antiperovskite PbLa3C, r2SCAN-relaxed structure by r2SCAN meta-GGA => resistivity–mean free path product, constant-λ approximation 24.9 ×10⁻¹⁶ Ω m²
tetragonal (P42/nmc) Hf0.5Zr0.5O2 with La on 3.12% of the cation sites, Sc on 3.12% of the cation sites and compensating vacancies on 1.56% of the O sites, stress-free, one quasi-random Hf15Zr15LaScO63 cell by r2SCAN meta-GGA (remark: the same calculation in r2SCAN+rVV10 missed its lab check; the tetragonal cell is distorted, and is tetragonal only on average) => average low-frequency dielectric constant at constant strain 35.7, ε_min^S (static, smallest principal value) 20.1, intermediate principal static dielectric constant at constant strain 39.0, maximum principal value of the clamped static dielectric tensor (constant strain) 47.9